Relaxed structures from a DFT study of an adlayer of SiCl on Rh(100)

They can include metastable forms and reference structures, such as a clean host or a free molecule. Learned potentials proposed many of the starting structures, and made any amorphous part.

A slab (Cl13Rh80Si13), relaxed in rev-vdW-DF2 with the first 48 atoms held:
106
Lattice="10.7803 0 0 0 10.7803 0 0 0 25" pbc="T T F"
Rh 0 0 6
Rh 2.695 0 6
Rh 5.39 0 6
Rh 8.085 0 6
Rh 0 2.695 6
Rh 2.695 2.695 6
Rh 5.39 2.695 6
Rh 8.085 2.695 6
Rh 0 5.39 6
Rh 2.695 5.39 6
Rh 5.39 5.39 6
Rh 8.085 5.39 6
Rh 0 8.085 6
Rh 2.695 8.085 6
Rh 5.39 8.085 6
Rh 8.085 8.085 6
Rh 1.347 1.347 7.906
Rh 4.043 1.347 7.906
Rh 6.738 1.347 7.906
Rh 9.433 1.347 7.906
Rh 1.347 4.043 7.906
Rh 4.043 4.043 7.906
Rh 6.738 4.043 7.906
Rh 9.433 4.043 7.906
Rh 1.347 6.738 7.906
Rh 4.043 6.738 7.906
Rh 6.738 6.738 7.906
Rh 9.433 6.738 7.906
Rh 1.347 9.433 7.906
Rh 4.043 9.433 7.906
Rh 6.738 9.433 7.906
Rh 9.433 9.433 7.906
Rh 0 0 9.811
Rh 2.695 0 9.811
Rh 5.39 0 9.811
Rh 8.085 0 9.811
Rh 0 2.695 9.811
Rh 2.695 2.695 9.811
Rh 5.39 2.695 9.811
Rh 8.085 2.695 9.811
Rh 0 5.39 9.811
Rh 2.695 5.39 9.811
Rh 5.39 5.39 9.811
Rh 8.085 5.39 9.811
Rh 0 8.085 9.811
Rh 2.695 8.085 9.811
Rh 5.39 8.085 9.811
Rh 8.085 8.085 9.811
Rh 1.328 1.335 11.715
Rh 4.035 1.352 11.701
Rh 6.764 1.374 11.682
Rh 9.448 1.365 11.733
Rh 1.339 4.026 11.698
Rh 4.062 4.048 11.701
Rh 9.424 4.034 11.727
Rh 6.755 4.058 11.733
Rh 1.346 6.736 11.71
Rh 4.051 6.729 11.697
Rh 6.725 6.718 11.715
Rh 9.416 6.729 11.697
Rh 1.339 9.441 11.697
Rh 4.031 9.421 11.675
Rh 6.742 9.425 11.701
Rh 9.438 9.452 11.701
Rh 5.396 0.006 13.523
Rh 8.067 0.029 13.689
Rh 2.704 2.669 13.655
Rh 5.419 2.677 13.689
Rh 0.006 5.396 13.666
Rh 2.706 5.379 13.668
Rh 2.684 8.074 13.677
Rh 5.356 8.109 13.719
Rh 8.06 8.094 13.655
Rh 10.769 8.097 13.668
Rh 2.719 10.746 13.719
Rh 0.053 2.678 13.911
Rh 8.083 2.693 13.898
Rh 5.366 5.416 13.918
Rh 8.068 5.443 13.91
Rh 0.026 10.756 13.919
Si 6.55 1.16 15.11
Si 4.029 3.813 15.111
Si 1.381 4.243 15.127
Si 3.844 6.759 15.146
Si 9.633 6.771 15.126
Si 1.368 9.234 15.146
Si 9.203 9.419 15.111
Si 4.227 9.618 15.09
Si 1.604 1.322 15.185
Si 9.434 1.308 15.224
Si 6.698 4.044 15.224
Si 9.467 4.077 15.184
Si 6.712 6.994 15.185
Cl 4.016 3.262 17.074
Cl 1.436 4.578 17.137
Cl 9.968 6.826 17.137
Cl 8.652 9.406 17.074
Cl 4.353 9.743 17.123
Cl 6.505 1.114 17.151
Cl 1.87 1.267 17.207
Cl 9.414 4.024 17.213
Cl 3.64 6.669 17.178
Cl 6.657 7.26 17.207
Cl 1.278 9.03 17.178
Cl 9.664 1.234 17.255
Cl 6.624 4.274 17.255

A slab (Cl13Rh80Si13), relaxed in rev-vdW-DF2 with the first 48 atoms held:
106
Lattice="10.7803 0 0 0 10.7803 0 0 0 25" pbc="T T F"
Rh 0 0 6
Rh 2.695 0 6
Rh 5.39 0 6
Rh 8.085 0 6
Rh 0 2.695 6
Rh 2.695 2.695 6
Rh 5.39 2.695 6
Rh 8.085 2.695 6
Rh 0 5.39 6
Rh 2.695 5.39 6
Rh 5.39 5.39 6
Rh 8.085 5.39 6
Rh 0 8.085 6
Rh 2.695 8.085 6
Rh 5.39 8.085 6
Rh 8.085 8.085 6
Rh 1.347 1.347 7.906
Rh 4.043 1.347 7.906
Rh 6.738 1.347 7.906
Rh 9.433 1.347 7.906
Rh 1.347 4.043 7.906
Rh 4.043 4.043 7.906
Rh 6.738 4.043 7.906
Rh 9.433 4.043 7.906
Rh 1.347 6.738 7.906
Rh 4.043 6.738 7.906
Rh 6.738 6.738 7.906
Rh 9.433 6.738 7.906
Rh 1.347 9.433 7.906
Rh 4.043 9.433 7.906
Rh 6.738 9.433 7.906
Rh 9.433 9.433 7.906
Rh 0 0 9.811
Rh 2.695 0 9.811
Rh 5.39 0 9.811
Rh 8.085 0 9.811
Rh 0 2.695 9.811
Rh 2.695 2.695 9.811
Rh 5.39 2.695 9.811
Rh 8.085 2.695 9.811
Rh 0 5.39 9.811
Rh 2.695 5.39 9.811
Rh 5.39 5.39 9.811
Rh 8.085 5.39 9.811
Rh 0 8.085 9.811
Rh 2.695 8.085 9.811
Rh 5.39 8.085 9.811
Rh 8.085 8.085 9.811
Rh 6.722 1.318 11.693
Rh 9.433 1.348 11.694
Rh 1.36 1.385 11.685
Rh 4.045 1.351 11.716
Rh 4.029 4.031 11.711
Rh 6.737 4.04 11.698
Rh 1.364 4.059 11.738
Rh 9.47 4.055 11.685
Rh 1.336 6.724 11.711
Rh 4.038 6.733 11.702
Rh 9.436 6.74 11.716
Rh 6.741 6.753 11.71
Rh 1.345 9.432 11.698
Rh 4.058 9.436 11.71
Rh 6.726 9.421 11.725
Rh 9.403 9.417 11.693
Rh 10.771 0.019 13.525
Rh 8.105 2.686 13.525
Rh 5.394 5.369 13.633
Rh 2.674 8.089 13.633
Rh 2.656 0.036 13.666
Rh 0.003 2.698 13.749
Rh 5.44 2.669 13.718
Rh 8.121 5.351 13.666
Rh 10.754 8.136 13.718
Rh 8.083 10.778 13.742
Rh 2.701 2.7 13.906
Rh 0.005 5.396 13.906
Rh 2.695 5.39 13.901
Rh 5.386 8.081 13.875
Rh 8.069 8.087 13.888
Rh 5.392 10.764 13.888
Si 1.152 1.175 15.11
Si 6.966 1.522 15.114
Si 9.261 3.847 15.11
Si 6.752 6.457 15.116
Si 3.762 9.447 15.116
Si 9.607 9.661 15.114
Si 4.066 1.343 15.18
Si 1.323 4.019 15.246
Si 4.28 4.033 15.153
Si 4.051 6.747 15.159
Si 9.428 6.761 15.18
Si 1.338 6.975 15.153
Si 6.746 9.441 15.239
Cl 6.81 5.779 17.035
Cl 3.083 9.505 17.035
Cl 1.019 1.159 17.147
Cl 7.206 1.549 17.142
Cl 9.243 3.714 17.147
Cl 9.634 9.902 17.142
Cl 4.2 1.25 17.218
Cl 4.529 4.008 17.17
Cl 4.183 6.878 17.193
Cl 9.335 6.895 17.218
Cl 1.313 7.224 17.17
Cl 1.472 4.167 17.279
Cl 6.526 9.221 17.269

A slab (Cl13Rh80Si13), relaxed in rev-vdW-DF2 with the first 48 atoms held:
106
Lattice="10.7803 0 0 0 10.7803 0 0 0 25" pbc="T T F"
Rh 0 0 6
Rh 2.695 0 6
Rh 5.39 0 6
Rh 8.085 0 6
Rh 0 2.695 6
Rh 2.695 2.695 6
Rh 5.39 2.695 6
Rh 8.085 2.695 6
Rh 0 5.39 6
Rh 2.695 5.39 6
Rh 5.39 5.39 6
Rh 8.085 5.39 6
Rh 0 8.085 6
Rh 2.695 8.085 6
Rh 5.39 8.085 6
Rh 8.085 8.085 6
Rh 1.347 1.347 7.906
Rh 4.043 1.347 7.906
Rh 6.738 1.347 7.906
Rh 9.433 1.347 7.906
Rh 1.347 4.043 7.906
Rh 4.043 4.043 7.906
Rh 6.738 4.043 7.906
Rh 9.433 4.043 7.906
Rh 1.347 6.738 7.906
Rh 4.043 6.738 7.906
Rh 6.738 6.738 7.906
Rh 9.433 6.738 7.906
Rh 1.347 9.433 7.906
Rh 4.043 9.433 7.906
Rh 6.738 9.433 7.906
Rh 9.433 9.433 7.906
Rh 0 0 9.811
Rh 2.695 0 9.811
Rh 5.39 0 9.811
Rh 8.085 0 9.811
Rh 0 2.695 9.811
Rh 2.695 2.695 9.811
Rh 5.39 2.695 9.811
Rh 8.085 2.695 9.811
Rh 0 5.39 9.811
Rh 2.695 5.39 9.811
Rh 5.39 5.39 9.811
Rh 8.085 5.39 9.811
Rh 0 8.085 9.811
Rh 2.695 8.085 9.811
Rh 5.39 8.085 9.811
Rh 8.085 8.085 9.811
Rh 1.343 1.339 11.694
Rh 4.08 1.337 11.701
Rh 6.736 1.344 11.739
Rh 9.419 1.345 11.699
Rh 6.725 4.03 11.722
Rh 9.438 4.03 11.67
Rh 1.342 4.055 11.67
Rh 4.056 4.055 11.722
Rh 1.361 6.74 11.699
Rh 4.045 6.742 11.738
Rh 6.701 6.748 11.701
Rh 9.438 6.746 11.694
Rh 1.364 9.423 11.693
Rh 4.056 9.42 11.73
Rh 6.724 9.446 11.729
Rh 9.416 9.443 11.693
Rh 2.687 2.693 13.524
Rh 8.094 5.393 13.525
Rh 0.003 0.006 13.651
Rh 2.706 0.013 13.675
Rh 0.019 2.713 13.682
Rh 8.12 2.719 13.736
Rh 2.661 5.366 13.734
Rh 10.762 5.372 13.682
Rh 8.074 8.073 13.675
Rh 10.777 8.079 13.651
Rh 5.398 0.034 13.893
Rh 8.132 0.012 13.9
Rh 5.37 2.709 13.853
Rh 5.41 5.376 13.852
Rh 2.648 8.074 13.9
Rh 5.381 8.052 13.893
Si 9.663 1.383 15.135
Si 3.798 1.476 15.109
Si 1.47 3.861 15.079
Si 9.311 4.224 15.079
Si 6.981 6.61 15.108
Si 1.117 6.702 15.135
Si 9.459 9.216 15.115
Si 1.321 9.649 15.115
Si 6.816 1.484 15.177
Si 3.964 6.6 15.177
Si 6.764 9.413 15.19
Si 4.016 9.453 15.19
Si 5.397 4.043 15.634
Cl 3.675 1.509 17.146
Cl 1.578 3.713 17.118
Cl 9.202 4.372 17.118
Cl 7.105 6.576 17.146
Cl 9.488 8.79 17.108
Cl 1.292 10.075 17.108
Cl 9.948 1.364 17.158
Cl 6.961 1.664 17.201
Cl 3.819 6.421 17.201
Cl 0.832 6.721 17.158
Cl 3.994 9.305 17.225
Cl 6.785 9.56 17.225
Cl 5.389 4.043 17.675

A slab (Cl13Rh80Si13), relaxed in rev-vdW-DF2 with the first 48 atoms held:
106
Lattice="10.7803 0 0 0 10.7803 0 0 0 25" pbc="T T F"
Rh 0 0 6
Rh 2.695 0 6
Rh 5.39 0 6
Rh 8.085 0 6
Rh 0 2.695 6
Rh 2.695 2.695 6
Rh 5.39 2.695 6
Rh 8.085 2.695 6
Rh 0 5.39 6
Rh 2.695 5.39 6
Rh 5.39 5.39 6
Rh 8.085 5.39 6
Rh 0 8.085 6
Rh 2.695 8.085 6
Rh 5.39 8.085 6
Rh 8.085 8.085 6
Rh 1.347 1.347 7.906
Rh 4.043 1.347 7.906
Rh 6.738 1.347 7.906
Rh 9.433 1.347 7.906
Rh 1.347 4.043 7.906
Rh 4.043 4.043 7.906
Rh 6.738 4.043 7.906
Rh 9.433 4.043 7.906
Rh 1.347 6.738 7.906
Rh 4.043 6.738 7.906
Rh 6.738 6.738 7.906
Rh 9.433 6.738 7.906
Rh 1.347 9.433 7.906
Rh 4.043 9.433 7.906
Rh 6.738 9.433 7.906
Rh 9.433 9.433 7.906
Rh 0 0 9.811
Rh 2.695 0 9.811
Rh 5.39 0 9.811
Rh 8.085 0 9.811
Rh 0 2.695 9.811
Rh 2.695 2.695 9.811
Rh 5.39 2.695 9.811
Rh 8.085 2.695 9.811
Rh 0 5.39 9.811
Rh 2.695 5.39 9.811
Rh 5.39 5.39 9.811
Rh 8.085 5.39 9.811
Rh 0 8.085 9.811
Rh 2.695 8.085 9.811
Rh 5.39 8.085 9.811
Rh 8.085 8.085 9.811
Rh 6.758 1.347 11.709
Rh 9.432 1.327 11.709
Rh 1.348 1.351 11.713
Rh 4.06 1.372 11.684
Rh 1.375 4.048 11.725
Rh 6.734 4.043 11.713
Rh 9.457 4.025 11.684
Rh 4.037 4.07 11.725
Rh 1.353 6.71 11.725
Rh 4.015 6.733 11.725
Rh 9.437 6.737 11.713
Rh 6.714 6.755 11.684
Rh 1.33 9.409 11.684
Rh 4.042 9.429 11.713
Rh 9.412 9.433 11.709
Rh 6.738 9.453 11.709
Rh 2.695 0 13.532
Rh 8.085 5.39 13.532
Rh 5.382 0.054 13.716
Rh 0.029 2.652 13.676
Rh 2.756 2.691 13.742
Rh 5.433 2.724 13.677
Rh 8.139 2.703 13.716
Rh 10.776 5.329 13.742
Rh 5.394 5.451 13.742
Rh 2.634 8.089 13.742
Rh 5.362 8.128 13.677
Rh 8.031 8.077 13.716
Rh 10.738 8.057 13.677
Rh 0.008 10.727 13.716
Rh 8.085 0 13.933
Rh 2.695 5.39 14.153
Si 3.875 1.163 15.097
Si 9.633 1.335 15.142
Si 6.751 1.548 15.142
Si 9.248 4.21 15.097
Si 6.922 6.57 15.097
Si 9.42 9.232 15.142
Si 6.537 9.446 15.142
Si 1.515 9.617 15.097
Si 1.323 3.768 15.169
Si 4.317 4.018 15.169
Si 1.073 6.762 15.169
Si 4.067 7.012 15.169
Cl 3.802 1.054 17.142
Cl 9.139 4.283 17.142
Cl 7.032 6.497 17.142
Cl 1.588 9.726 17.142
Cl 9.912 1.204 17.168
Cl 6.881 1.827 17.168
Cl 1.363 3.261 17.246
Cl 4.824 4.058 17.246
Cl 0.566 6.722 17.246
Cl 4.027 7.519 17.246
Cl 9.289 8.953 17.168
Cl 6.258 9.576 17.168
Si 2.694 5.39 17.68
Cl 2.695 5.39 19.803

A slab (Cl14Rh80Si14), relaxed in rev-vdW-DF2 with the first 48 atoms held:
108
Lattice="10.7803 0 0 0 10.7803 0 0 0 25" pbc="T T F"
Rh 0 0 6
Rh 2.695 0 6
Rh 5.39 0 6
Rh 8.085 0 6
Rh 0 2.695 6
Rh 2.695 2.695 6
Rh 5.39 2.695 6
Rh 8.085 2.695 6
Rh 0 5.39 6
Rh 2.695 5.39 6
Rh 5.39 5.39 6
Rh 8.085 5.39 6
Rh 0 8.085 6
Rh 2.695 8.085 6
Rh 5.39 8.085 6
Rh 8.085 8.085 6
Rh 1.347 1.347 7.906
Rh 4.043 1.347 7.906
Rh 6.738 1.347 7.906
Rh 9.433 1.347 7.906
Rh 1.347 4.043 7.906
Rh 4.043 4.043 7.906
Rh 6.738 4.043 7.906
Rh 9.433 4.043 7.906
Rh 1.347 6.738 7.906
Rh 4.043 6.738 7.906
Rh 6.738 6.738 7.906
Rh 9.433 6.738 7.906
Rh 1.347 9.433 7.906
Rh 4.043 9.433 7.906
Rh 6.738 9.433 7.906
Rh 9.433 9.433 7.906
Rh 0 0 9.811
Rh 2.695 0 9.811
Rh 5.39 0 9.811
Rh 8.085 0 9.811
Rh 0 2.695 9.811
Rh 2.695 2.695 9.811
Rh 5.39 2.695 9.811
Rh 8.085 2.695 9.811
Rh 0 5.39 9.811
Rh 2.695 5.39 9.811
Rh 5.39 5.39 9.811
Rh 8.085 5.39 9.811
Rh 0 8.085 9.811
Rh 2.695 8.085 9.811
Rh 5.39 8.085 9.811
Rh 8.085 8.085 9.811
Rh 4.042 1.348 11.694
Rh 6.738 1.317 11.706
Rh 9.433 1.348 11.694
Rh 1.348 1.378 11.69
Rh 1.347 4.043 11.737
Rh 4.012 4.043 11.69
Rh 6.738 4.043 11.689
Rh 9.463 4.043 11.69
Rh 1.347 6.707 11.69
Rh 4.042 6.737 11.694
Rh 9.433 6.737 11.694
Rh 6.738 6.768 11.706
Rh 1.347 9.433 11.689
Rh 4.073 9.433 11.706
Rh 6.738 9.433 11.73
Rh 9.402 9.433 11.706
Rh 0.008 0.011 13.631
Rh 2.687 0.011 13.631
Rh 5.379 2.703 13.631
Rh 8.096 2.703 13.631
Rh 5.379 5.382 13.631
Rh 8.096 5.382 13.631
Rh 0.008 8.074 13.631
Rh 2.687 8.074 13.631
Rh 0.006 2.702 13.901
Rh 2.688 2.701 13.901
Rh 0.007 5.384 13.901
Rh 2.688 5.384 13.901
Rh 5.402 8.097 13.916
Rh 8.073 8.097 13.916
Rh 5.402 10.768 13.916
Rh 8.073 10.768 13.916
Si 1.347 1.14 15.145
Si 6.738 1.638 15.121
Si 4.25 4.043 15.145
Si 9.225 4.043 15.145
Si 6.738 6.448 15.121
Si 1.348 6.945 15.145
Si 3.753 9.433 15.121
Si 9.723 9.433 15.121
Si 4.052 1.338 15.165
Si 9.423 1.338 15.165
Si 4.052 6.747 15.165
Si 9.424 6.747 15.165
Si 1.347 4.043 15.291
Si 6.738 9.433 15.314
Cl 6.738 2.377 17.021
Cl 6.738 5.707 17.02
Cl 3.013 9.433 17.02
Cl 10.463 9.433 17.02
Cl 1.347 1.13 17.178
Cl 4.25 1.14 17.199
Cl 9.225 1.14 17.199
Cl 4.26 4.043 17.178
Cl 9.215 4.043 17.178
Cl 4.25 6.945 17.199
Cl 9.225 6.945 17.199
Cl 1.348 6.955 17.178
Cl 1.347 4.043 17.326
Cl 6.738 9.433 17.363

A slab (Cl14Rh80Si14), relaxed in rev-vdW-DF2 with the first 48 atoms held:
108
Lattice="10.7803 0 0 0 10.7803 0 0 0 25" pbc="T T F"
Rh 0 0 6
Rh 2.695 0 6
Rh 5.39 0 6
Rh 8.085 0 6
Rh 0 2.695 6
Rh 2.695 2.695 6
Rh 5.39 2.695 6
Rh 8.085 2.695 6
Rh 0 5.39 6
Rh 2.695 5.39 6
Rh 5.39 5.39 6
Rh 8.085 5.39 6
Rh 0 8.085 6
Rh 2.695 8.085 6
Rh 5.39 8.085 6
Rh 8.085 8.085 6
Rh 1.347 1.347 7.906
Rh 4.043 1.347 7.906
Rh 6.738 1.347 7.906
Rh 9.433 1.347 7.906
Rh 1.347 4.043 7.906
Rh 4.043 4.043 7.906
Rh 6.738 4.043 7.906
Rh 9.433 4.043 7.906
Rh 1.347 6.738 7.906
Rh 4.043 6.738 7.906
Rh 6.738 6.738 7.906
Rh 9.433 6.738 7.906
Rh 1.347 9.433 7.906
Rh 4.043 9.433 7.906
Rh 6.738 9.433 7.906
Rh 9.433 9.433 7.906
Rh 0 0 9.811
Rh 2.695 0 9.811
Rh 5.39 0 9.811
Rh 8.085 0 9.811
Rh 0 2.695 9.811
Rh 2.695 2.695 9.811
Rh 5.39 2.695 9.811
Rh 8.085 2.695 9.811
Rh 0 5.39 9.811
Rh 2.695 5.39 9.811
Rh 5.39 5.39 9.811
Rh 8.085 5.39 9.811
Rh 0 8.085 9.811
Rh 2.695 8.085 9.811
Rh 5.39 8.085 9.811
Rh 8.085 8.085 9.811
Rh 1.347 1.348 11.69
Rh 4.072 1.347 11.697
Rh 6.738 1.347 11.731
Rh 9.404 1.347 11.697
Rh 4.043 4.043 11.696
Rh 6.738 4.014 11.697
Rh 9.433 4.043 11.696
Rh 1.347 4.072 11.697
Rh 1.347 6.738 11.731
Rh 4.014 6.738 11.697
Rh 6.738 6.738 11.69
Rh 9.462 6.738 11.697
Rh 1.347 9.404 11.697
Rh 4.043 9.433 11.696
Rh 9.433 9.433 11.696
Rh 6.738 9.462 11.697
Rh 0.002 0.002 13.637
Rh 2.693 0.002 13.637
Rh 0.002 2.693 13.637
Rh 2.693 2.693 13.637
Rh 5.392 5.392 13.637
Rh 8.083 5.392 13.637
Rh 5.392 8.083 13.637
Rh 8.083 8.083 13.637
Rh 5.401 0.011 13.901
Rh 8.074 0.011 13.9
Rh 5.4 2.684 13.901
Rh 8.074 2.684 13.9
Rh 0.01 5.401 13.901
Rh 2.684 5.401 13.9
Rh 0.01 8.074 13.901
Rh 2.684 8.075 13.9
Si 3.802 1.348 15.133
Si 9.672 1.348 15.133
Si 1.348 3.803 15.133
Si 4.043 4.043 15.148
Si 9.433 4.042 15.147
Si 6.738 4.282 15.133
Si 4.282 6.738 15.133
Si 9.192 6.738 15.133
Si 6.738 9.193 15.133
Si 4.043 9.432 15.147
Si 9.433 9.433 15.148
Si 1.348 9.672 15.133
Si 6.738 1.348 15.298
Si 1.347 6.738 15.298
Cl 3.477 1.347 17.134
Cl 9.998 1.347 17.133
Cl 1.347 3.488 17.135
Cl 6.738 4.599 17.135
Cl 4.606 6.737 17.133
Cl 8.869 6.737 17.134
Cl 6.738 8.876 17.134
Cl 1.347 9.987 17.135
Cl 4.043 4.042 17.179
Cl 9.432 4.042 17.179
Cl 4.043 9.433 17.179
Cl 9.432 9.433 17.179
Cl 6.739 1.347 17.342
Cl 1.349 6.737 17.342

A slab (Cl14Rh80Si14), relaxed in rev-vdW-DF2 with the first 48 atoms held:
108
Lattice="10.7803 0 0 0 10.7803 0 0 0 25" pbc="T T F"
Rh 0 0 6
Rh 2.695 0 6
Rh 5.39 0 6
Rh 8.085 0 6
Rh 0 2.695 6
Rh 2.695 2.695 6
Rh 5.39 2.695 6
Rh 8.085 2.695 6
Rh 0 5.39 6
Rh 2.695 5.39 6
Rh 5.39 5.39 6
Rh 8.085 5.39 6
Rh 0 8.085 6
Rh 2.695 8.085 6
Rh 5.39 8.085 6
Rh 8.085 8.085 6
Rh 1.347 1.347 7.906
Rh 4.043 1.347 7.906
Rh 6.738 1.347 7.906
Rh 9.433 1.347 7.906
Rh 1.347 4.043 7.906
Rh 4.043 4.043 7.906
Rh 6.738 4.043 7.906
Rh 9.433 4.043 7.906
Rh 1.347 6.738 7.906
Rh 4.043 6.738 7.906
Rh 6.738 6.738 7.906
Rh 9.433 6.738 7.906
Rh 1.347 9.433 7.906
Rh 4.043 9.433 7.906
Rh 6.738 9.433 7.906
Rh 9.433 9.433 7.906
Rh 0 0 9.811
Rh 2.695 0 9.811
Rh 5.39 0 9.811
Rh 8.085 0 9.811
Rh 0 2.695 9.811
Rh 2.695 2.695 9.811
Rh 5.39 2.695 9.811
Rh 8.085 2.695 9.811
Rh 0 5.39 9.811
Rh 2.695 5.39 9.811
Rh 5.39 5.39 9.811
Rh 8.085 5.39 9.811
Rh 0 8.085 9.811
Rh 2.695 8.085 9.811
Rh 5.39 8.085 9.811
Rh 8.085 8.085 9.811
Rh 4.042 1.336 11.729
Rh 1.363 1.361 11.711
Rh 6.722 1.361 11.711
Rh 9.433 1.371 11.692
Rh 1.326 4.035 11.707
Rh 4.043 4.022 11.693
Rh 6.759 4.035 11.707
Rh 9.433 4.041 11.737
Rh 1.336 6.735 11.679
Rh 6.75 6.735 11.679
Rh 9.433 6.696 11.69
Rh 4.043 6.758 11.697
Rh 1.365 9.442 11.69
Rh 6.721 9.442 11.69
Rh 9.433 9.421 11.687
Rh 4.043 9.454 11.703
Rh 2.68 5.417 13.612
Rh 5.405 5.417 13.613
Rh 8.1 8.055 13.636
Rh 10.766 8.055 13.636
Rh 8.09 10.766 13.626
Rh 10.775 10.766 13.627
Rh 2.702 8.1 13.711
Rh 5.384 8.1 13.711
Rh 2.703 2.711 13.823
Rh 5.381 2.711 13.823
Rh 8.097 2.681 13.868
Rh 10.768 2.682 13.868
Rh 8.088 5.412 13.923
Rh 10.777 5.412 13.923
Rh 2.707 10.751 13.909
Rh 5.378 10.751 13.909
Si 9.432 1.105 15.127
Si 4.042 4.328 15.072
Si 1.557 6.757 15.135
Si 6.53 6.757 15.136
Si 1.097 9.389 15.09
Si 6.988 9.389 15.09
Si 1.321 1.293 15.171
Si 6.763 1.292 15.171
Si 4.042 1.419 15.236
Si 1.392 4.06 15.18
Si 6.693 4.059 15.18
Si 9.433 6.948 15.184
Si 4.043 9.239 15.214
Si 9.433 4.027 15.263
Cl 4.043 4.974 16.987
Cl 0.398 9.284 17.008
Cl 7.69 9.281 17.007
Cl 9.431 0.973 17.151
Cl 1.458 1.074 17.194
Cl 6.623 1.069 17.194
Cl 4.042 1.958 17.216
Cl 1.44 3.956 17.212
Cl 6.644 3.951 17.212
Cl 1.876 6.876 17.156
Cl 6.213 6.873 17.157
Cl 9.435 6.859 17.228
Cl 9.433 3.924 17.293
Cl 4.044 9.339 17.267

A slab (Cl14Rh80Si14), relaxed in rev-vdW-DF2 with the first 48 atoms held:
108
Lattice="10.7803 0 0 0 10.7803 0 0 0 25" pbc="T T F"
Rh 0 0 6
Rh 2.695 0 6
Rh 5.39 0 6
Rh 8.085 0 6
Rh 0 2.695 6
Rh 2.695 2.695 6
Rh 5.39 2.695 6
Rh 8.085 2.695 6
Rh 0 5.39 6
Rh 2.695 5.39 6
Rh 5.39 5.39 6
Rh 8.085 5.39 6
Rh 0 8.085 6
Rh 2.695 8.085 6
Rh 5.39 8.085 6
Rh 8.085 8.085 6
Rh 1.347 1.347 7.906
Rh 4.043 1.347 7.906
Rh 6.738 1.347 7.906
Rh 9.433 1.347 7.906
Rh 1.347 4.043 7.906
Rh 4.043 4.043 7.906
Rh 6.738 4.043 7.906
Rh 9.433 4.043 7.906
Rh 1.347 6.738 7.906
Rh 4.043 6.738 7.906
Rh 6.738 6.738 7.906
Rh 9.433 6.738 7.906
Rh 1.347 9.433 7.906
Rh 4.043 9.433 7.906
Rh 6.738 9.433 7.906
Rh 9.433 9.433 7.906
Rh 0 0 9.811
Rh 2.695 0 9.811
Rh 5.39 0 9.811
Rh 8.085 0 9.811
Rh 0 2.695 9.811
Rh 2.695 2.695 9.811
Rh 5.39 2.695 9.811
Rh 8.085 2.695 9.811
Rh 0 5.39 9.811
Rh 2.695 5.39 9.811
Rh 5.39 5.39 9.811
Rh 8.085 5.39 9.811
Rh 0 8.085 9.811
Rh 2.695 8.085 9.811
Rh 5.39 8.085 9.811
Rh 8.085 8.085 9.811
Rh 4.043 1.349 11.738
Rh 1.369 1.355 11.708
Rh 6.716 1.355 11.708
Rh 9.433 1.368 11.694
Rh 1.332 4.029 11.711
Rh 4.043 4.019 11.693
Rh 6.753 4.029 11.711
Rh 9.433 4.054 11.73
Rh 1.33 6.729 11.691
Rh 4.043 6.75 11.687
Rh 6.755 6.729 11.69
Rh 9.433 6.716 11.703
Rh 1.359 9.436 11.68
Rh 6.726 9.436 11.68
Rh 9.433 9.412 11.698
Rh 4.043 9.474 11.69
Rh 2.7 5.404 13.628
Rh 5.385 5.404 13.628
Rh 2.71 8.116 13.637
Rh 5.375 8.116 13.637
Rh 0.015 10.754 13.614
Rh 8.07 10.754 13.614
Rh 8.091 8.07 13.713
Rh 10.774 8.071 13.713
Rh 8.094 2.679 13.825
Rh 10.772 2.679 13.825
Rh 2.707 2.709 13.869
Rh 5.379 2.709 13.869
Rh 8.098 5.42 13.911
Rh 10.768 5.42 13.911
Rh 2.698 10.758 13.925
Rh 5.387 10.758 13.925
Si 9.433 1.062 15.073
Si 4.043 4.286 15.13
Si 1.598 6.783 15.091
Si 6.487 6.782 15.091
Si 1.139 9.414 15.138
Si 6.946 9.414 15.138
Si 1.303 1.332 15.182
Si 6.782 1.332 15.182
Si 9.433 3.972 15.238
Si 1.373 4.098 15.172
Si 6.712 4.098 15.172
Si 9.433 6.932 15.216
Si 4.043 9.222 15.185
Si 4.043 1.364 15.264
Cl 9.433 0.412 16.986
Cl 2.301 6.888 17.007
Cl 5.785 6.888 17.007
Cl 1.253 1.44 17.215
Cl 6.832 1.44 17.215
Cl 9.433 3.429 17.218
Cl 1.234 4.321 17.195
Cl 6.852 4.321 17.195
Cl 4.043 4.413 17.154
Cl 0.825 9.298 17.16
Cl 4.043 9.31 17.229
Cl 7.26 9.298 17.16
Cl 4.043 1.462 17.294
Cl 9.433 6.835 17.27
